crystal & symmetry & system & method & result \\
\hline
O6PbSeSr & P312 & - & r2SCAN & lowest ω_opt(Γ) (< 0 if imaginary) 78.47 1/cm; ⟨ε_∞⟩ 3.818; long-wavelength index of refraction (isotropic average) 1.954; linear birefringence (e-ray index minus o-ray index) -0.313 \\
In3S2 & C2/m & - & r2SCAN & unit-cell parameter a 6.760 Å; unit-cell edge length b 3.908 Å; unit cell dimension c 9.665 Å; crystallographic density D_x 5.466 g/cm³; avg. NN distance r_NN 2.760 Å; mean separation ⟨d⟩ between sulfur and its 6 closest neighbors 2.897 Å \\
BaAuSn2Ge & I4mm & - & HISS & bulk modulus B 62 GPa \\
TaW3Mo4 & Pmmm & - & PBEsol & D(E) averaged from about 0.2 eV below to about 0.2 eV above E_F 0.530 states/eV per atom \\
AuCaGeZn2 & I4mm & - & optB88-vdW & enthalpy of formation -0.5 eV per atom \\
AgAlNiZr & P-3m1 & - & LDA & volume per atom 16 Å³ per atom \\
K3Sc3TeSe5 & Cm & - & HSE06 & enthalpy of formation -1.8 eV per atom \\
NbSSe3W & P3m1 & under biaxial strain of -0.8% in the (0001) plane & HSE06+D3(BJ) & D(E) averaged from about 0.2 eV below to about 0.2 eV above E_F 0.368 states/eV per atom; total energy per atom referenced to zero strain 2.022 meV/atom; mean in-plane stress σ_∥ (positive = tensile) -2.092 GPa \\